First-principles data

Q: What does r²SCAN+rVV10 give for α-beryllium iodide (Ibam, #72)?
A: The field gradient Vzz (Be) is 0.032 ×10²¹ V/m², the field gradient's asymmetry (Be) is 0.08, the quadrupole coupling size (Be) is 0.040 MHz, the highest NQR line (Be) is 0.020 MHz, the field gradient Vzz (I) is -35.4 ×10²¹ V/m² and the field gradient's asymmetry (I) is 0.12.

Q: What does r²SCAN give for Chevrel-phase NaMo$_6$Se$_8$?
A: The field gradient Vzz (Na) is -1.18 ×10²¹ V/m², the field gradient's asymmetry (Na) is 0.00, the quadrupole coupling size (Na) is 2.98 MHz, the highest NQR line (Na) is 1.49 MHz, the field gradient Vzz (Mo) is 2.30 ×10²¹ V/m² and the field gradient's asymmetry (Mo) is 0.97.

Task: estimate the r²SCAN result for Mg$_5$RhIr$_2$ (Pbam, #55).
Answer: field gradient Vzz (Rh) 8.44 ×10²¹ V/m² and field gradient's asymmetry (Rh) 0.35

Task: estimate the r²SCAN result for Ca$_3$La$_2$Ru$_2$ (C2/m, #12).
Answer: field gradient Vzz (La) -14.6 ×10²¹ V/m², field gradient's asymmetry (La) 0.43, quadrupole coupling size (La) 72.9 MHz, highest NQR line (La) 15.3 MHz, field gradient Vzz (Ru) -7.24 ×10²¹ V/m² and field gradient's asymmetry (Ru) 0.71

Task: estimate the r²SCAN result for Sc2HfSe4 (C2/m).
Answer: field gradient Vzz (Sc) -2.15 ×10²¹ V/m², field gradient's asymmetry (Sc) 0.01, quadrupole coupling size (Sc) 11.4 MHz, highest NQR line (Sc) 2.45 MHz, field gradient Vzz (Hf) -19.5 ×10²¹ V/m² and field gradient's asymmetry (Hf) 0.59

Q: What does r²SCAN+rVV10 give for Cs$_2$PdBr$_3$F (Amm2, #38)?
A: The field gradient Vzz (Cs) is 6.00 ×10²¹ V/m², the field gradient's asymmetry (Cs) is 0.44, the quadrupole coupling size (Cs) is 0.498 MHz, the highest NQR line (Cs) is 0.105 MHz, the field gradient Vzz (F) is 13.0 ×10²¹ V/m² and the field gradient's asymmetry (F) is 0.16.

Task: estimate the r²SCAN+U result for Sr2MnTeO6 (P21/c).
Answer: field gradient Vzz (Sr) -4.07 ×10²¹ V/m², field gradient's asymmetry (Sr) 0.66, quadrupole coupling size (Sr) 30.0 MHz, highest NQR line (Sr) 4.82 MHz, field gradient Vzz (Mn) 0.31 ×10²¹ V/m² and field gradient's asymmetry (Mn) 0.21

Task: estimate the r²SCAN result for Na$_4$SnCl$_6$ (Cmcm, #63).
Answer: field gradient Vzz (Sn) 6.81 ×10²¹ V/m² and field gradient's asymmetry (Sn) 0.59

Q: What does r²SCAN give for Ca$_3$PtN (Pnma, #62)?
A: The field gradient Vzz (N) is -0.21 ×10²¹ V/m², the field gradient's asymmetry (N) is 0.77, the quadrupole coupling size (N) is 0.102 MHz and the highest NQR line (N) is 0.097 MHz.

Q: What does r²SCAN give for strontium hexafluorosilicate (R-3, #148)?
A: The field gradient Vzz (F) is 11.8 ×10²¹ V/m² and the field gradient's asymmetry (F) is 0.11.

Q: What does r²SCAN give for CsTaB$_2$O$_6$ (Pmn2$_1$, #31)?
A: The field gradient Vzz (Cs) is -4.06 ×10²¹ V/m², the field gradient's asymmetry (Cs) is 0.58, the quadrupole coupling size (Cs) is 0.337 MHz, the highest NQR line (Cs) is 0.070 MHz, the field gradient Vzz (Ta) is -17.4 ×10²¹ V/m² and the field gradient's asymmetry (Ta) is 0.19.

Q: What does r²SCAN give for La$_2$Zn$_4$InGa$_3$ (P-4m2, #115)?
A: The field gradient Vzz (La) is 6.40 ×10²¹ V/m², the field gradient's asymmetry (La) is 0.13, the quadrupole coupling size (La) is 31.9 MHz, the highest NQR line (La) is 6.82 MHz, the field gradient Vzz (In) is -13.2 ×10²¹ V/m² and the field gradient's asymmetry (In) is 0.00.